Formula	Symmetry	Functional	Remark	Result
Tl2SbBi	#122	mBEEF	-	energy of formation 0.0 eV per atom
InGaBAlP4	#6	GFN1-xTB (tight binding)	without LO-TO splitting	top optical phonon 531 cm⁻¹
LiBaBi	#129	DFT-PBEsol	doubtful: the gap is so narrow that the bands may be crossed or inverted	theoretical smallest direct gap 0.125 eV
TaWMo3	#107	AM05	-	energy of formation -0.1 eV per atom